Simulation summary

HSE gives PbInN [#129] (remark: without LO-TO splitting) a maximum zone-center phonon frequency (no LO-TO splitting) of 566 cm^-1.
SevenNet-0 (machine-learned potential) predicts that Cu2InScSe3S [P1] (on the lattice of Cu2InAlSe3S) (remark: without LO-TO splitting) has a maximum zone-center phonon frequency (no LO-TO splitting) of 312 cm^-1.
HSE gives ordered ZnS₀.₂₅Se₀.₇₅ [#156] (at 4.5 GPa) (remark: without LO-TO splitting) a maximum zone-center phonon frequency (no LO-TO splitting) of 338 cm^-1.
MACE-MPA-0 (machine-learned potential) predicts that ScSb₂ [#140] (remark: without LO-TO splitting) has a maximum zone-center phonon frequency (no LO-TO splitting) of 231 cm^-1.
PET-OMat-S (machine-learned potential) gives Nb3IrRu2 [P4/mmm] (remark: without LO-TO splitting) a maximum zone-center phonon frequency (no LO-TO splitting) of 210 cm^-1.
PET-OMAD-S (machine-learned potential) predicts that Ti₅Pt₃ [#229] (remark: without LO-TO splitting) has a maximum zone-center phonon frequency (no LO-TO splitting) of 247 cm^-1.
r²SCAN predicts that ordered Ge₀.₅Sn₀.₅S₀.₇₅Se₀.₂₅ [#160] (remark: doubtful: it relaxed to a cell whose proportions differ from the given one's by over 8%; without LO-TO splitting) has a maximum zone-center phonon frequency (no LO-TO splitting) of 267 cm^-1.
r2SCAN+rVV10 gives ZrPtS₃Te [#156] (remark: without LO-TO splitting) a maximum zone-center phonon frequency (no LO-TO splitting) of 338 cm^-1.
MACE-MPA-0+D3(BJ) (machine-learned potential) predicts that SrCuBi [#194] (remark: without LO-TO splitting) has a maximum zone-center phonon frequency (no LO-TO splitting) of 156 cm^-1.
GGA-PBEsol predicts that PbSi₃Ge₄ [#160] (-2.25% biaxial strain in the (0001) plane) (remark: without LO-TO splitting) has a maximum zone-center phonon frequency (no LO-TO splitting) of 394 cm^-1.
PET-OMat-S (machine-learned potential) predicts that Ce₂N₂S [#164] (on the lattice of Ce2N2Se) (remark: without LO-TO splitting) has a maximum zone-center phonon frequency (no LO-TO splitting) of 439 cm^-1.
PET-OMat-S (machine-learned potential) predicts that Hf5Cr [P4/mmm] (remark: without LO-TO splitting) has a maximum zone-center phonon frequency (no LO-TO splitting) of 177 cm^-1.